According to HSE, Ga on Mg's site in MgO in Fm-3m (charge 0, spin 1/2, about Oh symmetry, nucleus: O with 6 Mg at 2.10 to 2.11 Å, 4.71 Å from the atom with the most spin, mean of 24 alike) (remark: this charge is never the stable one) has a principal ¹⁷O hyperfine value (smallest in size) of -5.02 MHz, a principal ¹⁷O hyperfine value (middle in size) of -5.06 MHz, a principal ¹⁷O hyperfine value (largest in size) of -5.67 MHz and a core-polarization part of the isotropic ¹⁷O hyperfine coupling of -0.01 MHz. At the HSE level, the (Al_Hf + Zr_Hf) complex in monoclinic HfO2 (charge 0, spin 1/2, about C1 symmetry, nucleus: O with 3 Hf at 2.02 to 2.16 Å, 2.93 Å from the atom with the most spin) (remark: a lower, rearranged state exists) shows a principal ¹⁷O hyperfine value (smallest in size) of 0.23 MHz, a principal ¹⁷O hyperfine value (middle in size) of 0.50 MHz, a principal ¹⁷O hyperfine value (largest in size) of -12.2 MHz and a core-polarization part of the isotropic ¹⁷O hyperfine coupling of 3.38 MHz. At the HSE level, the point defect Ir_i in α-Al2O3 (charge +2, spin 1/2, about Ci symmetry, nucleus: O with 4 Al at 1.85 to 1.99 Å, 4.68 Å from the atom with the most spin, mean of 2 alike) shows a principal ¹⁷O hyperfine value (smallest in size) of -4.19 MHz, a principal ¹⁷O hyperfine value (middle in size) of -4.20 MHz, a principal ¹⁷O hyperfine value (largest in size) of -6.90 MHz and a core-polarization part of the isotropic ¹⁷O hyperfine coupling of 0.54 MHz. According to HSE, the point defect S_O in ordered Hf0.5Zr0.5O2 in Pc, No. 7 (polar orthorhombic phase, Hf and Zr in alternate (001) planes, charge +3, spin 1/2, on the O site with 2 Hf and 1 Zr at a mean 2.11 Å, about C1 symmetry, nucleus: O with 2 Hf at 2.11 to 2.43 Å and 2 Zr at 2.24 to 2.27 Å, 2.54 Å from the atom with the most spin) (remark: this charge is never the stable one) has a principal ¹⁷O hyperfine value (smallest in size) of -3.94 MHz, a principal ¹⁷O hyperfine value (middle in size) of -4.19 MHz, a principal ¹⁷O hyperfine value (largest in size) of -16.4 MHz and a core-polarization part of the isotropic ¹⁷O hyperfine coupling of 3.04 MHz. According to HSE, the point defect Se_O in monoclinic ZrO2 in P2_1/c, No. 14 (charge +3, spin 1/2, on the O site with 3 Zr at a mean 2.09 Å, about C1 symmetry, nucleus: O with 4 Zr at 2.11 to 2.33 Å, 3.07 Å from the atom with the most spin) (remark: this charge is never the stable one) has a principal ¹⁷O hyperfine value (smallest in size) of -2.15 MHz, a principal ¹⁷O hyperfine value (middle in size) of -2.18 MHz, a principal ¹⁷O hyperfine value (largest in size) of -8.89 MHz and a core-polarization part of the isotropic ¹⁷O hyperfine coupling of 1.66 MHz. At the HSE level, Sb on Sn's site next to a vacancy of Sn in rutile SnO2 in P42/mnm (charge -2, spin 1/2, about C1 symmetry, nucleus: O with 3 Sn at 2.07 to 2.09 Å, 2.62 Å from the atom with the most spin) (remark: not fully relaxed) shows a principal ¹⁷O hyperfine value (smallest in size) of -0.76 MHz, a principal ¹⁷O hyperfine value (middle in size) of -1.48 MHz, a principal ¹⁷O hyperfine value (largest in size) of -37.2 MHz and a core-polarization part of the isotropic ¹⁷O hyperfine coupling of 9.80 MHz. At the HSE level, the point defect Os_Ti in tetragonal SrTiO3 (charge 0, spin 1, about C1 symmetry, nucleus: O with 1 Os at 1.94 Å, 1 Ti at 2.00 Å and 3 Sr at 2.68 to 2.78 Å, 1.94 Å from the atom with the most spin) (remark: some of the distortion may be the host's own) shows a principal ¹⁷O hyperfine value (smallest in size) of 8.66 MHz, a principal ¹⁷O hyperfine value (middle in size) of -9.36 MHz, a principal ¹⁷O hyperfine value (largest in size) of -10.3 MHz and a core-polarization part of the isotropic ¹⁷O hyperfine coupling of 9.13 MHz. According to HSE, the (N_O + N_O) complex in α-quartz GeO2 (charge -1, spin 1/2, about C1 symmetry, nucleus: O with 2 Ge at 1.72 to 1.79 Å, 5.78 Å from the atom with the most spin) (remark: this charge is never the stable one) has a principal ¹⁷O hyperfine value (smallest in size) of -5.75 MHz, a principal ¹⁷O hyperfine value (middle in size) of -5.81 MHz, a principal ¹⁷O hyperfine value (largest in size) of -8.39 MHz and a core-polarization part of the isotropic ¹⁷O hyperfine coupling of 0.53 MHz. According to HSE, the (F_O + Li_Ga) complex in β-Ga2O3 in C2/m, No. 12 (charge +2, spin 3/2, on the Ga site with 4 O at a mean 1.84 Å and the O site with 4 Ga at a mean 2.01 Å, about Cs symmetry, nucleus: O with 1 Li at 1.88 Å and 2 Ga at 2.02 Å, with the most spin) (remark: the ground state is unsure) has a principal ¹⁷O hyperfine value (smallest in size) of 28.2 MHz, a principal ¹⁷O hyperfine value (middle in size) of 28.2 MHz, a principal ¹⁷O hyperfine value (largest in size) of -106 MHz and a core-polarization part of the isotropic ¹⁷O hyperfine coupling of 38.5 MHz. According to HSE, C on Si's site next to Zr on Si's site in α-quartz SiO2 in P3221 (charge -1, spin 1/2, about C1 symmetry, nucleus: O with 1 C at 1.38 Å and 1 Si at 1.63 Å, 1.38 Å from the atom with the most spin) (remark: a lower, rearranged state exists) has a principal ¹⁷O hyperfine value (smallest in size) of 0.85 MHz, a principal ¹⁷O hyperfine value (middle in size) of 1.52 MHz, a principal ¹⁷O hyperfine value (largest in size) of -51.3 MHz and a core-polarization part of the isotropic ¹⁷O hyperfine coupling of 12.8 MHz. According to HSE, the (Ag_Zn + H_i) complex in wurtzite ZnO (charge +1, spin 1/2, about Cs symmetry, nucleus: O with 3 Zn at 2.01 Å and 1 Ag at 2.17 Å, 2.17 Å from the atom with the most spin) (remark: sensitive to the k-mesh) has a principal ¹⁷O hyperfine value (smallest in size) of -16.1 MHz, a principal ¹⁷O hyperfine value (middle in size) of -16.3 MHz, a principal ¹⁷O hyperfine value (largest in size) of -135 MHz and a core-polarization part of the isotropic ¹⁷O hyperfine coupling of 34.2 MHz. At the HSE level, N on O's site next to a vacancy of O in ZrSiO4 in I41/amd (charge +2, spin 1/2, about Cs symmetry, nucleus: O with 1 Si at 1.63 Å and 2 Zr at 2.13 to 2.31 Å, 2.72 Å from the atom with the most spin, mean of 2 alike) shows a principal ¹⁷O hyperfine value (smallest in size) of -7.12 MHz, a principal ¹⁷O hyperfine value (middle in size) of -7.24 MHz, a principal ¹⁷O hyperfine value (largest in size) of -22.8 MHz and a core-polarization part of the isotropic ¹⁷O hyperfine coupling of 3.98 MHz. According to HSE, the (Hf_Y + H_i) complex in C-type Y2O3 (charge -1, spin 1/2, on the Y site with 6 O at a mean 2.28 Å, about C1 symmetry, nucleus: O with 4 Y at 2.22 to 2.29 Å, 4.46 Å from the atom with the most spin) has a principal ¹⁷O hyperfine value (smallest in size) of -10.8 MHz, a principal ¹⁷O hyperfine value (middle in size) of -11.1 MHz, a principal ¹⁷O hyperfine value (largest in size) of -21.3 MHz and a core-polarization part of the isotropic ¹⁷O hyperfine coupling of 2.16 MHz.